According to SevenNet-0 (machine-learned potential), B1 sodium bromide (+1% uniaxial strain along [001]) has a min. optical phonon freq. at Γ (imag. as negative) of 108.2 cm-1.
According to MACE-MPA-0 (machine-learned potential), PtPd2NiSi4 in No. 6 has a min. optical phonon freq. at Γ (imag. as negative) of 68.84 cm-1.
At the PET-OMAD-S (machine-learned potential) level, CsGaSeTe in No. 69 shows a min. optical phonon freq. at Γ (imag. as negative) of 33.79 cm-1.
According to DFT-PBE, GaAlSb2 in P3m1 has a min. optical phonon freq. at Γ (imag. as negative) of 42.58 cm-1.
At the DFT-PBEsol level, HfTiN2 in No. 123 (-1.5% biaxial strain in the (001) plane) shows a min. optical phonon freq. at Γ (imag. as negative) of 212.6 cm-1.
At the DFT-PBEsol level, spinel CdIn2O4 in Fd-3m shows a min. optical phonon freq. at Γ (imag. as negative) of 81.59 cm-1.
At the DFT-PBEsol level, Cd2SSe in No. 187 (+2.4% biaxial strain in the (0001) plane, other dimensions held) shows a min. optical phonon freq. at Γ (imag. as negative) of 46.52 cm-1.
At the BLYP level, hcp Sn in P63/mmc (at 3 GPa) shows a min. optical phonon freq. at Γ (imag. as negative) of 25.34 cm-1.
At the PET-OMat-S (machine-learned potential) level, hexagonal ReB2 in P63/mmc (+1% uniaxial strain along [1-100]) shows a min. optical phonon freq. at Γ (imag. as negative) of 149.1 cm-1.
According to PET-MAD-S 1.6 (machine-learned potential), rock-salt lithium chloride (+2% biaxial strain in the (001) plane, other dimensions held) has a min. optical phonon freq. at Γ (imag. as negative) of 145.6 cm-1.
At the SevenNet-0 (machine-learned potential) level, Sc2TiBiO6 in No. 146 shows a min. optical phonon freq. at Γ (imag. as negative) of 66.27 cm-1.
According to DFT-PBE, Pt2Au in No. 164 has a min. optical phonon freq. at Γ (imag. as negative) of 54.49 cm-1.
At the DFT-PBEsol level, cubic strontium titanate in No. 221 (+0.75% biaxial strain in the (001) plane) shows a min. optical phonon freq. at Γ (imag. as negative) of -122.1 cm-1, a mean electronic dielectric constant ε_∞ of 6.377, a n_avg (long-wavelength limit, mean over directions) of 2.525 and a refractive index difference n_e − n_o of 0.013. Measurements on unstrained SrTiO3 (Pm-3m) find a refractive index of 2.4028 (at 600 nm). Measurements on unstrained SrTiO3 (perovskite, Pm-3m) find an electronic permittivity of 5.2. Measurements on unstrained SrTiO3 (phase not stated) find a size of the birefringence of 0.001 (single crystal, 99% 18O-substituted, ferroelectric, approximate low-temperature maximum, zero field, rotating analyzer).
According to PET-OMat-S (machine-learned potential), CuAu-type InGaAs2 (+2% uniaxial strain along [110]) has a min. optical phonon freq. at Γ (imag. as negative) of 56.11 cm-1.
According to DFT-PBEsol, MgZnO2 in I-42d (+1% biaxial strain in the (100) plane) has a min. optical phonon freq. at Γ (imag. as negative) of 147.6 cm-1, a mean electronic dielectric constant ε_∞ of 3.774 and a n_avg (long-wavelength limit, mean over directions) of 1.943.
According to Tersoff (force field), Ge3Si in No. 115 (-1% uniaxial strain along [001]) has a min. optical phonon freq. at Γ (imag. as negative) of 167.5 cm-1.